We ran DD-PBE0 on HSE06 geometries on Sb on Hf's site in HfSiO4 (space group I41/amd) (charge 0, spin 1/2, about D2d symmetry, nucleus: Si with 4 O at 1.62 to 1.63 Å, 3.63 Å from the atom with the most spin, mean of 4 alike) (remark: this charge is never the stable one; the isotropic part lacks core polarization) and found that its isotropic ²⁹Si hyperfine coupling a is -13.5 MHz and its axial ²⁹Si hyperfine coupling b (A∥ = a + 2b) is -1.65 MHz.
When the Cr_Zr defect in monoclinic zirconia (space group No. 14) (charge +1, spin 1/2, about C1 symmetry, nucleus: O with 1 Cr at 2.03 Å and 3 Zr at 2.18 to 2.55 Å, 2.03 Å from the atom with the most spin) is calculated with r2SCAN on HSE06 geometries (remark: in a test radical the isotropic part was over 25% off the all-electron value), the isotropic ¹⁷O hyperfine coupling a is 0.10 MHz and the axial ¹⁷O hyperfine coupling b (A∥ = a + 2b) is -5.53 MHz.
We ran r2SCAN + defect scattering theory on the (Va_Ca + N_i) complex in Al4Ca (space group No. 139) (remark: not checked against measurements; probably only metastable against splitting into two defects) and found that its residual resistivity in the dilute limit (averaged over directions) is 41.4 μΩ cm per at.%, its residual resistivity in the dilute limit (along a) is 22.8 μΩ cm per at.% and its residual resistivity in the dilute limit (along c) is 78.7 μΩ cm per at.%.
We ran LAK on r2SCAN geometries on an O atom (bonded to 3 In; 3.11 Å from the defect) at interstitial H (charge -1; as H on metal; nearest metals Zn at 1.6 Å, Zn at 2.2 Å, Zn at 2.7 Å, In at 2.8 Å and Zn at 3.0 Å) in amorphous In-Zn oxide (In:Zn = 2:1) (remark: such values missed their lab check; a learned potential made the glass; usually not the lowest form at this charge; includes a lasting rearrangement of the glass) and found that its quadrupole coupling C_Q of ¹⁷O is 4.41 MHz.
We ran DFT (PBEsol) on one adsorbed C atom on an Rh(111) substrate and found that its distance to the nearest Rh atom (at its lowest site) is 1.88 Å, its height above the clean surface's outermost atom (at its lowest site) is 1.01 Å, its Bader charge (at its lowest site) is -0.38 e, its magnitude of its Hirshfeld spin moment (at its lowest site) is 0.00 μB and its energy in the hcp hollow less that in the fcc hollow is -0.245 eV.
When the aqueous oxidation of the Si-H bond of Si-H on the dimer of a nine-atom cage cut from Si(100) and capped with H (a cluster model of silicon) by H2SO5 (3 further explicit waters, etchant at 1 mol/L, its parts already together, one-step oxidation) is calculated with r2SCAN-D4/SMD//B3LYP-D4 (remark: this method missed its lab check; the change with temperature is unreliable; B3LYP-D4 and ωB97M-V disagree, so the saddle may be misplaced), the log10 of the Eyring rate per bond in s⁻¹ (80 °C, 1 mol/L of preassociated etchant) is 1.4 and the log10 of the Eyring rate per bond in s⁻¹ (130 °C, 1 mol/L of preassociated etchant) is 1.7.
When neutral Si–Ge bond hydrolysis in SiH2(GeH3)–GeH3 (SiGe cluster model) in water (no further explicit waters, etchant at 1 mol/L, direct path with no adduct) is calculated with r2SCAN-D4/SMD//B3LYP-D4 (remark: this method missed its lab check), the Gibbs energy of the reactant complex relative to the separated reactants (25 °C) is 11.5 kJ/mol, the Gibbs energy of the transition state relative to the separated reactants (Si-O forms, Si-Ge breaks and H transfer, 25 °C) is 160.3 kJ/mol and the Gibbs energy of the product complex relative to the separated reactants (25 °C) is -30.2 kJ/mol.
We ran hybrid DFT (HSE06) on the As_O defect in α-alumina (net spin moment: 1 μB for charge +4, 0 μB for charge +3) (remark: it has rearranged away from the named sites; an unsure charge correction; such values missed their lab check) and found that its emission width at 0 K (electron capture at charge +4) is 0.68 eV and its emission width at 0 K (hole capture at charge +3) is 0.71 eV.
We ran rev-vdW-DF2 on the reaction Mo((CH3)3CN)2(NH3)* → Mo((CH3)3CN)2(NH2)* + H* on Mo/N-terminated β-Mo2N(001) (remark: this method puts whole depositions too far uphill; the program warned about an electronic state) and found that its reaction energy (each species adsorbed separately) is -0.82 eV.
We ran RPBE on rescaled r2SCAN geometries on (100) cleavage with As replacing Mo atoms at the fracture plane in molybdenum (space group No. 229) (2.52 As atoms/nm² (1 per 4 primitive surface cells), charge-neutral supercell, cleaved between atomic layers 1.58 Å apart) (remark: not checked against measurements; may be of another magnetic state) and found that its change in the rigid work of separation per As atom (from the pure crystal's) is -2.56 eV, its peak traction (in rigid separation, estimated at r2SCAN's peak opening) is 32.7 GPa and its relative change in the peak traction (from the pure crystal's, estimated at r2SCAN's peak opening) is -12.0 %.
When an H atom (of a hydroxyl; nearest O at 1.012 and 1.54 Å; its O has Ga at 1.85 Å (which has 4 O), Zn at 1.93 Å (4 O)) at interstitial H (charge -1; as a hydroxyl; nearest metals Ga at 2.2 Å, Ga at 2.5 Å, Zn at 2.6 Å, Zn at 2.6 Å and Zn at 2.9 Å) in amorphous GaZnO_x (Ga/Zn = 1/5) is calculated with LAK on r2SCAN geometries (remark: such values missed their lab check, which had only other elements; a learned potential made the glass; it may ionize in a larger cell; metals trap two of the electrons, and in HSE06 such forms are almost never as stable as charge +1), the quadrupole coupling C_Q of ²H is 0.163 MHz and the field-gradient asymmetry η is 0.11.
We ran r2SCAN+rVV10 on the etch step *TiBr2 + *Br → TiBr3(g) (the Ti is an adatom, and takes Br from the terrace) on Ti(0001) + 3.4 Br nm⁻² (terrace) (in-plane supercell area: 1.19 nm2) (remark: r2SCAN+rVV10's magnetism here may be an artefact; the open-shell product is less sure) and found that its zero-point correction to the reaction energy (to the separated products) is -0.02 eV.